{"formula": "FeB-type TiSi", "sg": "Pnma", "xc": "PBEsol + Boltzmann transport", "remark": "the same calculation in r2SCAN missed its lab check", "phonon-limited electrical resistivity along a at 673 K [μΩ-cm]": 51.3, "electrical resistivity due to phonon scattering at 673 K, current along b [μΩ-cm]": 52.2, "ρ_ph along the c axis at 673 K [μΩ-cm]": 49.4, "average electrical resistivity over crystal directions at 673 K, phonon scattering only [μΩ-cm]": 50.9}
{"formula": "Sc(cyclo[CCHCHCHCH])Cp2 adsorbed on Al/Sc-terminated Al3Sc(111)", "xc": "r²SCAN+rVV10//rev-vdW-DF2", "remark": "the same calculation in rev-vdW-DF2 missed its lab check; the surface itself rearranges", "formation energy relative to Sc(s), CH4(g) and H2(g) [eV]": 14.73}
{"formula": "aqueous oxidation of the Ge-Si bond of GeH-Si at a corner of a ten-atom cage cut from silicon and capped with H, as on a (111) face, with Si elsewhere (a cluster model of SiGe) by peracetic acid", "case": "3 further explicit waters, etchant at 1 mol/L, an alternative to the lowest path found, one-step oxidation", "xc": "ωB97M-V/C-PCM//B3LYP-D4", "remark": "this method missed its lab check; ωB97M-V's barriers for Ge and SiGe are far above those from measured etch rates", "ΔG‡(25 °C, largest rise from reactants or any earlier minimum) [kJ/mol]": 137.7}
{"formula": "aqueous conversion of [Sc(C4H4O6)(H2O)4]⁺ (pentagonal bipyramidal, singlet, ligand bound by 1 alcohol OH and 2 carboxyl O, protonated at alcohol O and coordinated alcohol O) to [Sc(C4H4O6)(H2O)5]⁺ (square antiprismatic, singlet, ligand bound by 1 alcohol OH and 2 carboxyl O, protonated at alcohol O and coordinated alcohol O)", "case": "balanced by liquid water; ligand, in any protonation state: L-tartrate", "xc": "r²SCAN-D4/SMD//B3LYP-D4 with no outer waters", "remark": "not checked against measurements", "standard Gibbs energy change at 25 °C [kJ/mol]": 13.0}
{"formula": "Mg and Si co-doped wurtzite AlN (16.7% and 16.7% of cation sites, respectively)", "case": "stress-free, one quasi-random Al32Mg8Si8N48 cell", "xc": "DFT-PBEsol", "remark": "the same calculation in r2SCAN+rVV10 missed its lab check", "thickness-extensional coupling factor squared, k_t² [%]": 7.4}
{"formula": "In-Ga-Zn oxide (amorphous, 2:1:1 metal atomic ratio)", "case": "O atom (bonded to 3 In and 1 Ga at 1.97 to 2.17 Å), defect-free, quenched sample 2", "xc": "HSE06 on r²SCAN geometries", "remark": "such values missed their lab check; a learned potential made the glass", "nuclear quadrupole coupling constant C_Q of ¹⁷O [MHz]": 2.95}
{"formula": "regular network Si-O bond near the interface of a-SiO2 with an a-La2O3 overlayer", "case": "2.7 Å into the amorphous SiO2 from interface 1, total charge 0, reaction: Si-O + a free H atom → Si• + H-O", "xc": "r²SCAN+rVV10", "remark": "one path at one site in one model; an end point may not be fully relaxed; may include a change elsewhere in the stack; the path dips below its start; not checked against measurements", "reaction energy (negative = exothermic) [eV]": -0.17}
{"formula": "amorphous In-Ga oxide (In:Ga = 3:1)", "case": "In atom (bonded to 6 O; 2.46 Å from the defect) at interstitial H (charge -1; as H on metal; nearest metals In at 1.8 Å, In at 2.2 Å, In at 2.5 Å, In at 3.0 Å and In at 3.1 Å)", "xc": "LAK on r²SCAN geometries", "remark": "such values missed their lab check, which had only other elements; a learned potential made the glass; usually not the lowest form at this charge", "indium-115 quadrupolar coupling C_Q [MHz]": -185}
{"formula": "amorphous SiO2 with a surface Si-CH3 density of 4.1 nm⁻²", "case": "F atom (bonded to Si of the surface) of reacted NF3 (split into CH3F2N (with CH3 from the slab, with no bond to the surface) and F (on Si)), coverage 0.69 per nm²", "xc": "PBEsol ΔSCF on r²SCAN+rVV10 geometries", "remark": "its lab check passed, but had no case like this; one small patch, and a learned potential made the glass; other products may be lower", "F 1s BE (vs. E_vac of the adsorbate-free surface, one-point calibration to experiment) [eV]": 691.83}
{"formula": "β-Si3N4(0001) (NH2: 6.0 nm⁻², NH: 6.0 nm⁻²)", "case": "band of the symmetric N-H stretch of NH2 bonded to Si (2 modes per cell) at the reacting site after the step N-H* + Hf(NEtMe)4 → N-Hf(NEtMe)3* + HNEtMe, 1.5 nm² cell", "xc": "DFT-PBEsol", "remark": "not checked against measurements; the product may have lower forms; rough, from few k-points", "in-plane infrared intensity I_x + I_y per cell [km/mol]": 200}
{"formula": "stepped H-covered Si(001)-(2×1) with SB steps of the nonrebonded type", "case": "reaction Ge2H6(g) + H* → GeH3* + GeH4(g) (exchange with a surface group; the molecule's Ge atom gives one of its own H atoms to the leaving group, and takes the surface's) at a surface Si atom at a step's edge, 4.73 nm² cell", "xc": "transition-state theory on r²SCAN+rVV10", "remark": "not checked against measurements", "log10 of the rate constant in s⁻¹ from the adsorbed state at 800 °C": 6.3}
{"formula": "initially bare monoclinic ZrO2 (-111) surface at a HF coverage of 5.3 nm⁻²", "case": "reaction HF(g) → HF(surface, split or whole), 1.33 nm² cell", "xc": "r²SCAN+rVV10", "remark": "not checked against measurements; a rebuilt layer, which a real surface needn't reach", "mean reaction energy between zero coverage and this coverage [eV]": -1.90, "ΔE_r averaged over the coverage interval starting at 3.0 nm⁻² and ending at this coverage [eV]": -1.75}